Simulation summary

With LAK, we obtain for orthorhombic NbPbSn₂Ti₂Zr₃ [Amm2, No. 38] (remark: doubtful: it includes the strain energy of another functional's geometry) a formation energy of -0.2 eV per atom.

With PET-OMat-S (machine-learned potential), we obtain for a two-dimensional crystal of rhombohedral CoPt₃Se₈ [R3̄m, No. 166] (1 monolayer) (remark: doubtful: it includes the strain energy of another functional's geometry) a formation energy of -0.3 eV per atom.

With DFT-HSE06, we obtain for monoclinic Ge₃SiSn₃ [Cm, No. 8] a formation energy of 0.1 eV per atom.

With DFT (LDA), we obtain for NiTeS2 [R-3m] (remark: doubtful: it includes the strain energy of another functional's geometry) a formation energy of -0.3 eV per atom.

With SevenNet-l3i5 (machine-learned potential), we obtain for Ca3Lu4O9 [R3] a formation energy of -3.3 eV per atom.

With SCAN, we obtain for hexagonal AgAu₂Mg₃Y₃ [P6̄2m, No. 189] (remark: doubtful: it includes the strain energy of another functional's geometry) a formation energy of -0.8 eV per atom.

With DFT-HSE06, we obtain for rhombohedral AgIn₂Sr [R3̄m, No. 166] (remark: doubtful: it includes the strain energy of another functional's geometry) a formation energy of -0.3 eV per atom.

Calculations on a sheet of MoReS4 [Pm] (1 layer) with HSE06+D3(BJ) (remark: doubtful: it includes the strain energy of another functional's geometry) yield a formation energy of -0.7 eV per atom.

With DFT-HSE06, we obtain for trigonal ordered Cs₀.₅K₀.₅NaTe [P3̄m1, No. 164] a formation energy of -1.1 eV per atom.

With DFT-HSE06, we obtain for hexagonal AgAl₃CuSc [P6₃/mmc, No. 194] (remark: doubtful: it includes the strain energy of another functional's geometry) a formation energy of -0.3 eV per atom.

Calculations on HfCr3Zn2N2 [Cm] with DFT-r2SCAN yield a formation energy of -0.4 eV per atom.

Calculations on cubic ordered Al₀.₂₅In₀.₇₅N [Pm3̄m, No. 221] with SevenNet-0 (machine-learned potential) yield a formation energy of 0.0 eV per atom.

Calculations on tetragonal Ba₄CuZn [P4/mmm, No. 123] with DFT-PBEsol yield a formation energy of 0.0 eV per atom.

Calculations on alpha-nickel molybdate [C2/m, No. 12] with DFT-HSE06 yield a formation energy of -1.8 eV per atom. Experimentally, it has a formation enthalpy of -251.3 kcal/mol (298 K).

With DFT-r2SCAN, we obtain for hexagonal MgTlY [P6̄2m, No. 189] a formation energy of -0.5 eV per atom.

Calculations on a sheet of ZrSnS4 [P21/m] (1 layer) with r2SCAN+D3(BJ) yield a formation energy of -1.1 eV per atom.